Computed values

We ran RPBE//r2SCAN+rVV10 on the reaction SiH3CH3(g) → SiH3* + CH3* (dissociative adsorption) at the two atoms of one dimer (bare Ge and bare Ge) on H-terminated Ge(001)-(2×1) except at the reaction site (slab model with a 2.56 nm² lateral cell) (remark: r2SCAN+rVV10 missed its lab check on barriers) and found that its activation barrier (from the adsorbed state) is 1.56 eV, its transition-state energy (relative to the separated reactants) is 1.73 eV, its reverse barrier is 2.51 eV and its overall barrier (largest rise from any state to a later one) is 1.73 eV.
We ran HSE06-D3(BJ)//r2SCAN+rVV10 on the reaction H* + H* → H2(g) (recombinative desorption) at two top atoms that surface each other across a trough (Al-H and N-H) on otherwise clean AlN(10-10) (1.23 nm² cell) (remark: r2SCAN+rVV10 missed its lab check on barriers) and found that its activation barrier is 1.18 eV, its reverse barrier (from the adsorbed products) is 0.03 eV and its overall barrier (largest rise from any state to a later one, desorption included) is 1.47 eV.
When the etch step (*Si)2(*SiCl)Si• + CH2F2(g) → (*Si)2(*SiCl)SiF + CH2F(g) (the dangling bond taking F from CH2F2) on Cl/Si(100)-(2×1) with Cl-Si-Si-Cl dimers (simulation box with 1.18 nm² in-plane area) is calculated with HSE06-D3(BJ)//r2SCAN+rVV10 (remark: this method missed its lab check on barriers; its electronic state is in doubt; semilocal DFT tends to lower or remove radicals' barriers), the activation barrier (from the adsorbed state) is 0.95 eV, the transition-state energy (relative to the separated reactants) is 0.76 eV, the reverse barrier (from the adsorbed products) is 1.31 eV and the overall barrier (largest rise from any state to a later one, desorption included) is 0.95 eV.
When the reaction HfCpCl3 → Hf(C5H5)Cl2* + Cl* (with one of the surface's OH pulled off it and onto the Hf, so that the unit has no bond to the surface; HfCpCl3 = trichloro(cyclopentadienyl)hafnium) on Cu2O(100) with 5.6 bridging OH per nm² (a model of copper's native oxide) (1.43 nm² cell) is calculated with rev-vdW-DF2//r2SCAN+rVV10 (remark: r2SCAN+rVV10 missed its lab check on barriers; an approximate top, which may be no true saddle; includes a rearrangement of the surface), the activation barrier (from the adsorbed state) is 0.05 eV.
We ran rev-vdW-DF2//r2SCAN+rVV10 on the reaction N-H* + Hf(OtBu)4 → N-Hf(OtBu)3* + tBuOH (Hf(OtBu)4 = tetrakis(tert-butoxo)hafnium) on amorphous Si3N4 with 4.3 NH2 and 4.3 NH per 100 Å² of surface (2.33 nm² of surface per supercell) (remark: r2SCAN+rVV10 missed its lab check on barriers; its edge-sharing tetrahedra may be unusually reactive; one patch of a glass that a learned potential made; the slab has a lower form) and found that its activation barrier (from the adsorbed state) is 0.48 eV and its transition-state energy (relative to the separated reactants) is -0.64 eV.
When the reaction Si(nPr)(OMe)3 → C6H15O3Si* + H* (by C-H scission; Si(nPr)(OMe)3 = trimethoxy(propyl)silane) on bare ruthenium(0001) (1.01 nm² of surface per supercell) is calculated with rev-vdW-DF2//r2SCAN+rVV10 (remark: r2SCAN+rVV10 missed its lab check on barriers), the activation barrier (from the adsorbed state) is 0.50 eV and the transition-state energy (relative to the separated reactants) is -0.93 eV.
When the reaction SiH3CH3(g) → SiH2CH3* + H* (dissociative adsorption) at the two atoms of one dimer (bare Ge and bare Ge) on clean Si(001)-(2×1) surface with Ge as the topmost atomic layer (slab model with a 2.36 nm² lateral cell) is calculated with rev-vdW-DF2//r2SCAN+rVV10 (remark: r2SCAN+rVV10 missed its lab check on barriers), the activation barrier (from the adsorbed state) is 0.71 eV, the transition-state energy (relative to the separated reactants) is 0.27 eV, the reverse barrier is 1.63 eV and the overall barrier (largest rise from any state to a later one) is 0.71 eV.
When the reaction Si-O + NH3 → Si-NH2 + H-O of one molecule with one Si-O bond in vitreous Al2SiO5 (single representative site, bond length 1.57 Å, bond angle 162° at the leaving O, nearest neighbors 4 O for the attacked Si and 1 Si and 1 Al for the leaving O) is calculated with rev-vdW-DF2 on r2SCAN+rVV10 geometries (remark: barely checked against measurements; a learned potential made the glass; other bonds change too; probably about 0.2 eV too low, to judge by coupled cluster on molecules; the search is unsure in glasses with a metal; includes the molecule's move from another atom, where it may react more easily; the attacked bond doesn't fully break), the activation barrier (from the molecule's lowest state beside the bond) is 3.69 eV.
We ran rev-vdW-DF2//r2SCAN+rVV10 on the reaction O-H* + HfBr4 → O-HfBr3* + HBr (first ligand exchange) on hydroxyl-covered α-Al2O3(0001) surface bearing 15.3 bridging OH groups nm⁻² (slab model with a 1.37 nm² lateral cell) (remark: r2SCAN+rVV10 missed its lab check on barriers; a lower path may exist) and found that its activation barrier (from the adsorbed state) is 1.46 eV, its transition-state energy (relative to the separated reactants) is -0.95 eV and its reverse barrier (from the adsorbed products) is 0.92 eV.
We ran HSE06-D3(BJ)//r2SCAN+rVV10 on the reaction CH3* + H* → CH4(g) (recombinative desorption) at an atom of a step's edge and a top atom bonded to it (Si-CH3 and C-H) on otherwise H-terminated 4H-SiC(000-1) with bilayer steps (slab model with a 2.62 nm² lateral cell) (remark: r2SCAN+rVV10 missed its lab check on barriers) and found that its activation barrier is 3.42 eV and its reverse barrier (from the adsorbed products) is 0.97 eV.
When the reaction RuCpEt(CO)2 → C9H9O2Ru* + H* (by C-H scission; RuCpEt(CO)2 = dicarbonyl(cyclopentadienyl)(ethyl)ruthenium) on bare tungsten(110) (1.13 nm² of surface per supercell) is calculated with r2SCAN+rVV10 (remark: this method missed its lab check on barriers), the activation barrier (from the adsorbed state) is 0.17 eV and the transition-state energy (relative to the separated reactants) is -4.34 eV.
We ran rev-vdW-DF2//r2SCAN+rVV10 on the etch step (*O)2SiF(OH) + HF(g) → (*O)2SiF2 + H2O(g) (HF replacing OH) on α-quartz SiO2(0001) with 9.7 geminal silanols per nm² (1.44 nm² cell) (remark: r2SCAN+rVV10 missed its lab check on barriers) and found that its activation barrier (from the adsorbed state) is 0.99 eV, its transition-state energy (relative to the separated reactants) is 0.45 eV and its reverse barrier (from the adsorbed products) is 0.58 eV.
When the reaction SiMe2(NMe2)2 → C6H17N2Si* + H* (by C-H scission; SiMe2(NMe2)2 = bis(dimethylamino)dimethylsilane) on bare Co(0001) (0.84 nm² cell) is calculated with r2SCAN+rVV10 (remark: this method missed its lab check on barriers; crowded by its periodic images), the activation barrier (from the adsorbed state) is 0.67 eV and the transition-state energy (relative to the separated reactants) is -0.75 eV.
We ran HSE06-D3(BJ)//r2SCAN+rVV10 on the reaction O-In(acac)2* + H2O → O-In(OH)(acac)* + Hacac (co-reactant's ligand exchange; following O-H* + In(acac)3 → O-In(acac)2* + Hacac; the grafted In is bonded to two O of the surface) on OH-terminated amorphous InGaZnO4 (6.9 OH/nm²) (slab model with a 1.16 nm² lateral cell) (remark: r2SCAN+rVV10 missed its lab check on barriers; a higher saddle may lie on the way; one patch of a glass that a learned potential made) and found that its activation barrier (from the adsorbed state) is 1.06 eV, its transition-state energy (relative to the separated reactants) is 0.12 eV, its reverse barrier (from an intermediate) is 0.14 eV and its overall barrier (largest rise from any state to a later one, desorption included) is 2.19 eV.
When the ligand transfer F* + SiHCl(CH3)2 → Cl* + SiHF(CH3)2, which hands Cl to the added Zr atom (originally bonded to 6 F) on β-ZrF4(100) plus one ZrF4 formula unit (periodic surface cell, 1.54 nm² in area) is calculated with rev-vdW-DF2//r2SCAN+rVV10 (remark: r2SCAN+rVV10 missed its lab check on barriers; a lower path may exist), the activation barrier (from the adsorbed state) is 0.65 eV, the transition-state energy (relative to the separated reactants) is 0.10 eV, the reverse barrier (from the adsorbed products) is 0.84 eV and the overall barrier (largest rise from any state to a later one, desorption included) is 0.68 eV.
We ran rev-vdW-DF2//r2SCAN+rVV10 on the etch step *NbF3 + *F → NbF4(g) (the Nb is an adatom, and takes F from the terrace) on Nb(110) with 7.3 F per nm² on its terrace (1.23 nm² cell) (remark: not checked against measurements; the saddle may be that of another motion) and found that its activation barrier is 0.29 eV and its reverse barrier (from the adsorbed products) is 0.35 eV.
We ran optB88-vdW//r2SCAN+rVV10 on the reaction O-H* + hexyne → O-(hexyne·H)* (hexyne = 3-hexyne) on amorphous WO3 slab with a surface OH density of 4.1 per nm², modeling the native oxide on tungsten (1.46 nm² of surface per supercell) (remark: r2SCAN+rVV10 missed its lab check on barriers; one patch of a glass that a learned potential made) and found that its activation barrier (from the adsorbed state) is 1.00 eV and its transition-state energy (relative to the separated reactants) is -0.04 eV.
We ran r2SCAN+rVV10 on the reaction Zr(NMe2)4 → C8H23N4Zr* + H* (by C-H scission, on the surface's metal atoms; Zr(NMe2)4 = tetrakis(dimethylamido)zirconium) at a full inhibitor layer of acetic acid (bound by AcOH → C2H3O2* + ½ H2; 5.6 per nm²) on bare TiN(100) surface (1.78 nm² of surface per supercell) (remark: not checked against measurements; from a constrained structure, not a true saddle; its electronic state is in doubt) and found that its activation barrier (from the adsorbed state) is 3.06 eV.
We ran RPBE//r2SCAN+rVV10 on the reaction Cl* + H* → HCl(g) (recombinative desorption) at the two atoms of one dimer (Si-Cl and Si-H) on otherwise H-covered Si(001)-2×1, with one Sn atom in the nearest like top site that isn't bonded to the site (2.36 nm² cell) (remark: r2SCAN+rVV10 missed its lab check on barriers; no saddle was found) and found that its activation barrier is 2.48 eV.
We ran PBE0-D3(BJ) on r2SCAN+rVV10 geometries on the reaction Si-C + H2O → Si-OH + H-C of one molecule with one Si-C bond in amorphous silicon oxycarbide with 9% C and no H (modelled as Si42C10O64) (at the bond with the lowest transition state found) (remark: barely checked against measurements; the glass is a bond-switching model; probably about 0.2 eV too low, to judge by coupled cluster on molecules) and found that its activation barrier (from the molecule's lowest state beside the bond) is 0.76 eV.
When the reaction Hf(OiPr)4 → Hf(OiPr)3* + OiPr* (Hf(OiPr)4 = tetraisopropoxohafnium) on wurtzite CoO(0001) with 5.7 bridging OH per nm² (a model of cobalt's native oxide) (1.40 nm² cell) is calculated with r2SCAN+rVV10 (remark: this method missed its lab check on barriers; includes a rearrangement of the surface; the saddle may be that of another motion), the activation barrier (from the adsorbed state) is 1.17 eV.
When the reaction BuSH → C4H9S* + H* (by C-H scission; BuSH = butanethiol) on pristine NiSi(010) in the Pnma setting, where b is the smallest lattice parameter (1.13 nm² of surface per supercell) is calculated with rev-vdW-DF2//r2SCAN+rVV10 (remark: r2SCAN+rVV10 missed its lab check on barriers; the slab has a lower form), the activation barrier (from the adsorbed state) is 1.11 eV and the transition-state energy (relative to the separated reactants) is -0.06 eV.
When the reaction O-H* + MoCp2H2 → O-MoH(C5H5)2* + H2 (MoCp2H2 = bis(cyclopentadienyl)dihydridomolybdenum) on hydroxylated monoclinic ZrO2(-111) with 4.5 bridging OH nm⁻² (1.33 nm² of surface per supercell) is calculated with rev-vdW-DF2//r2SCAN+rVV10 (remark: r2SCAN+rVV10 missed its lab check on barriers; includes a rearrangement of the surface), the activation barrier (from the adsorbed state) is 1.88 eV.
We ran r2SCAN+rVV10 on the reaction OH* + aniline → NHPh* + H2O on GaN(0001), with OH on three in four of the top Ga atoms and H2O on the rest (1.05 nm² cell) (remark: this method missed its lab check on barriers; other bonds change too; the polar slab has an unscreened field; the slab has a lower form) and found that its activation barrier (from the adsorbed state) is 1.09 eV and its transition-state energy (relative to the separated reactants) is 0.35 eV.
When the ligand transfer F* + Ga(NMe2)3 → NMe2* + GaF(NMe2)2, which hands NMe2 to a top Hf atom (originally bonded to 6 F) on HfF4 (100) (periodic surface cell, 1.52 nm² in area) is calculated with RPBE//r2SCAN+rVV10 (remark: r2SCAN+rVV10 missed its lab check on barriers; a higher saddle may lie on the way; a lower path may exist), the activation barrier (from the adsorbed state) is 0.83 eV, the transition-state energy (relative to the separated reactants) is 0.86 eV, the reverse barrier (from the adsorbed products) is 0.46 eV and the overall barrier (largest rise from any state to a later one, desorption included) is 0.86 eV.
We ran rev-vdW-DF2//r2SCAN+rVV10 on the reaction H(g) + Cl* → HCl(g) (abstraction by a radical) at a surface Si atom on Cl-terminated Si(001)-(2×1) with a subsurface P neighbour (one atom, just below the reaction site) (slab model with a 2.36 nm² lateral cell) (remark: r2SCAN+rVV10 missed its lab check on barriers) and found that its activation barrier (from the adsorbed state) is 0.07 eV, its transition-state energy (relative to the separated reactants) is 0.00 eV, its reverse barrier (from the adsorbed products) is 1.66 eV and its overall barrier (largest rise from any state to a later one, desorption included) is 0.12 eV.
We ran rev-vdW-DF2//r2SCAN+rVV10 on the reaction Ru(tmm)(CO)3 → Ru(tmm)(CO)2* + CO* (Ru(tmm)(CO)3 = tricarbonyl(trimethylenemethane)ruthenium) at a full inhibitor layer of acetic acid (bound by AcOH → C2H3O2* + H*; 3.2 per nm²), less one molecule per cell, on bare C54-TiSi2(001) (1.57 nm² cell) (remark: not checked against measurements; a spectator ligand has slipped on or left its metal; from a constrained structure, not a true saddle; its electronic state is in doubt; the slab has a lower form) and found that its activation barrier (from the adsorbed state) is 0.63 eV.
When the reaction Ta(NMe2)5 → Ta(NMe2)4* + NMe2* (dissociative adsorption) on clean (111) surface of Ir (slab model with a 1.02 nm² lateral cell) is calculated with r2SCAN+rVV10 (remark: this method missed its lab check on barriers; crowded by its periodic images), the activation barrier (from the adsorbed state) is 0.04 eV, the transition-state energy (relative to the separated reactants) is -2.11 eV, the reverse barrier is 0.79 eV and the overall barrier (largest rise from any state to a later one) is 0.04 eV.
We ran r2SCAN+rVV10 on the reaction H2 → H* + H* on bare molybdenum(110) (1.12 nm² of surface per supercell) (remark: this method missed its lab check on barriers) and found that its activation barrier (from the adsorbed state) is 0.05 eV and its transition-state energy (relative to the separated reactants) is -0.45 eV.
We ran RPBE//r2SCAN+rVV10 on the reaction H2O(g) → OH* + H* (dissociative adsorption) at the two atoms of one dimer (bare As and bare As) on β phase of the clean GaAs(001)-c(4×4) surface (middle dimer in its block, cell area 1.28 nm²) (remark: r2SCAN+rVV10 missed its lab check on barriers) and found that its activation barrier (from the adsorbed state) is 2.14 eV, its transition-state energy (relative to the separated reactants) is 2.16 eV and its reverse barrier is 0.53 eV.
When the reaction O-H* + RuCpEt(CO)2 → O-Ru(C5H5)(CO)2* + C2H6 (RuCpEt(CO)2 = dicarbonyl(cyclopentadienyl)(ethyl)ruthenium) on a-HfO2 with a surface OH coverage of 6.7 per nm² (1.19 nm² of surface per supercell) is calculated with HSE06-D3(BJ)//r2SCAN+rVV10 (remark: r2SCAN+rVV10 missed its lab check on barriers; one patch of a glass that a learned potential made), the activation barrier (from the adsorbed state) is 1.89 eV and the transition-state energy (relative to the separated reactants) is 0.62 eV.
We ran HSE06-D3(BJ)//r2SCAN+rVV10 on the reaction AsH3(g) → AsH2* + H* (dissociative adsorption) at the two atoms of one dimer (bare Si and bare Si) on clean Si(001)-2×1, with one As atom just under the site (2.36 nm² cell) (remark: r2SCAN+rVV10 missed its lab check on barriers; its electronic state is in doubt) and found that its activation barrier (from the adsorbed state) is 0.73 eV, its transition-state energy (relative to the separated reactants) is -0.41 eV and its reverse barrier is 1.96 eV.